Computed values

## 4H-carborundum (P6₃mc), Sc_Si–O_C center, 4H polytype, charge -1, Cs symmetry
HSE06 at r2SCAN's lattice results
mean O–Si distance (defect O to 2 Si neighbours): 1.676 Å